Computed values

We ran GGA-PBEsol on AgZn2Al [R-3m] and found that its magnetization M is 0.00 μ_B/atom.

We ran r²SCAN on B₆NaSi [Cmce] and found that its magnetization M is 0.00 μ_B/atom.

When FeSSe [Pmn2₁] is calculated with r2SCAN+rVV10, the magnetization M is 0.00 μ_B/atom.

We ran r²SCAN on Au₉RhY₅ [I4mm] and found that its magnetization M is 0.00 μ_B/atom.

When Ga₂SnTe₄ [I4] is calculated with r2SCAN+rVV10, the magnetization M is 0.00 μ_B/atom.

When Be₃In₂Te₄ [I-4m2] is calculated with r²SCAN, the magnetization M is 0.00 μ_B/atom.

We ran r2SCAN+rVV10 on K₂Se₂Te [Cmc2₁] and found that its magnetization M is 0.00 μ_B/atom.

We ran BEEF-vdW on Ag₂AsGaHg₂Se₆ [Cm] and found that its magnetization M is 0.00 μ_B/atom.

When CaIn₂NaS₄ [Imma] is calculated with r²SCAN, the magnetization M is 0.00 μ_B/atom.

We ran HSE on O₈Ta₂Te [P2₁/c] and found that its magnetization M is 0.00 μ_B/atom.

We ran r²SCAN on HfO₆Sn₂Ti [R-3] and found that its magnetization M is 0.00 μ_B/atom.

We ran r2SCAN+U on Cu₂O₅Ti₂ [C2/m] and found that its magnetization M is 0.00 μ_B/atom.

When Cu₆MgZn₅ [C2/m] is calculated with r²SCAN, the magnetization M is 0.00 μ_B/atom.

When O₆PbTaTlZr [Aem2] is calculated with HSE, the magnetization M is 0.00 μ_B/atom.

When CAsOF7 [Cm] is calculated with r2SCAN+rVV10, the magnetization M is 0.00 μ_B/atom.

We ran r²SCAN on Li4Cu8GeSi3 [Pm-3m] and found that its magnetization M is 0.00 μ_B/atom.